First-principles data

Ti5Si3O [P63/mcm], neutral N interstitial, 36-atom cell, from the pure elements by LDA (remark: doubtful: it includes the strain energy of another functional's geometry) → formation enthalpy -0.95 eV
Al₂TiSr₂BaO₉ [P3̄m1, no. 164] by r²SCAN (remark: doubtful: the average over energy may be far from the value at the Fermi level itself, and can even change the other way) → DOS within ~0.4 eV of EF 0.619 states/eV per atom
Ge₃As₂P [C2/m, no. 12] by HSE06+D3 → computed VBM–CBM gap 1.14 eV
Sc2ZrAl6 [P6/mmm], Hf substituting for Zr, 1 in 6 by r²SCAN → substitutional energy 0.32 eV
Bi₃ScSe₆ [P2₁/m, no. 11], (010) slab, slab thickness = 6.0 Å by LDA → conduction band minimum below the vacuum level 4.48 eV
TlLiSe₂ [I4̄2d, no. 122], (110) slab, slab thickness = 8.4 Å by r²SCAN → VBM depth below vacuum 6.16 eV
ordered Hf₀.₂₅Ti₀.₇₅Br₂.₅I₀.₅ [Cm, no. 8] by r2SCAN+D3(BJ) (remark: doubtful) → E_f -1.61 eV/atom
Li6Be3Si2Ge [Imm2] by SevenNet-l3i5 (machine-learned potential) → cell volume per atom 12.1 Å^3/atom
AuPtCa₂ [Amm2, no. 38], Pt(Au)×, 24 atoms per supercell by PBEsol → DOS within ~0.4 eV of EF 0.359 states/eV per atom
PdAg2 [I4/mmm], (001) surface, 5.9 Å film by PBEsol (remark: doubtful) → electron work function 4.44 eV
NiFeZr₄As₂ [Pm, no. 6] by BEEF-vdW → DOS within ~0.4 eV of EF 0.817 states/eV per atom
In₂S₃ [R3̄c, no. 167], Bi(In), 1 of 16 replaced by SevenNet-0 (machine-learned potential) → substitutional energy 0.53 eV